compound & method & remark & result & measured \\
\hline
BiF3(100) (Pnma) contacted by Sb2Te(0001) (P-3m1) & r2SCAN+rVV10 with HSE06 band edges & this method failed a lab check: a barrier's change between two metals on one substrate & barrier height ΦBp 4.47 eV & - \\
Fm-3m AgCl(100) on P21/c Ba2TiO4(001) & r2SCAN+rVV10 with HSE06 band edges & - & valence-band edge of the film above that of the substrate 1.03 eV; conduction-band edge of the film above that of the substrate -2.37 eV & - \\
CaMg2Sb2(0001) (P-3m1) contacted by CuTe(001) (Pmmn) & r2SCAN+rVV10 with HSE06 band edges & this method failed a lab check: a barrier's change between two metals on one substrate & barrier height ΦBn 1.40 eV; barrier height ΦBp -0.222 eV & - \\
In(101) on SiO2(0001) (quartz structure) & r2SCAN+rVV10 & this method failed a lab check: a work of adhesion's change between two substrates & ideal work of separation (W_sep) 0.240 J m-2; metal–substrate work of adhesion Wa (not exceeding 2σ_metal) 0.238 J m-2; Young–Dupré contact angle 123 ° & In on SiO2: work of adhesion = 0.208 J/m² (429 K, liquid metal, in ultrahigh vacuum, sessile drop) \\
2D heterostructure WSeTe/SnS & r2SCAN+rVV10 & - & interlayer binding energy per unit area 19.2 meV/Å^2; vdW gap width 3.62 Å; interfacial dipole step ΔV -0.0922 eV & - \\
2D heterostructure HfSeS/ZrS2 & r2SCAN+rVV10 with HSE06 band edges & - & conduction-band edge of the top layer above that of the bottom layer 0.278 eV & - \\
film of Tl(0001) on SiO2(0001) (quartz structure) & r2SCAN+rVV10 with HSE06 band edges & - & barrier height ΦBn 1.56 eV & - \\
film of Au(111) on Li2CO3(001) (zabuyelite type) & r2SCAN+rVV10 & - & interfacial spacing d 2.75 Å & - \\
MoS2 on WSeTe & r2SCAN+rVV10 with HSE06 band edges & - & conduction-band edge of the top layer above that of the bottom layer -0.917 eV & - \\
Al(111) (Fm-3m) on top of Na2Te(111) (Fm-3m) & r2SCAN+rVV10 & this method failed a lab check: work of separation & separation work 0.365 J m-2 & - \\
I-42d ZnSnP2(100) on I41/amd TiO2(112) & r2SCAN+rVV10 with HSE06 band edges & - & valence-band edge of the film above that of the substrate 2.85 eV; conduction-band edge of the film above that of the substrate 0.979 eV & - \\
WSe2(0001) (P63/mmc)/La2O3(0001) (P-3m1) stack & r2SCAN+rVV10 with HSE06 band edges & - & valence-band edge of the film above that of the substrate 1.09 eV; conduction-band edge of the film above that of the substrate -2.77 eV & - \\
Pt(110) (Fm-3m) on top of PbTiO3(100) (P4mm) & r2SCAN+rVV10 & this method failed a lab check: work of separation & separation work 1.66 J m-2 & - \\
2D heterostructure HfSe2/MgPSe3 & r2SCAN+rVV10 & - & interlayer binding energy per unit area 12.8 meV/Å^2; vdW gap width 3.55 Å; interfacial dipole step ΔV 0.0846 eV & - \\
bilayer AlTe & r2SCAN+rVV10 & - & interfacial normal stiffness 34.5 GPa/nm; tangential stiffness 9.44 GPa/nm; gap between the layers' outermost nuclei 3.62 Å & - \\
P4/nmm Bi2OS2(001) on P4/nmm NdOBr(001) & r2SCAN+rVV10 with HSE06 band edges & 4f levels left out & valence-band edge of the film above that of the substrate 2.05 eV; conduction-band edge of the film above that of the substrate -2.50 eV & - \\